DFT results

crystal & symmetry & method & remark & mixing enthalpy with respect to Pnnm RbNa2AgO2 and Pnnm RbNa2AgS2 [meV/atom] \\
\hline
RbNa2AgSO & Pmn21 & r²SCAN & doubtful: the cell and its end members may not have kept one structure & 22.10 \\
Rb2Na4Ag2S3O & Pm & r2SCAN+D3(BJ) & doubtful: it includes the strain energy of another functional's geometry & 23.07 \\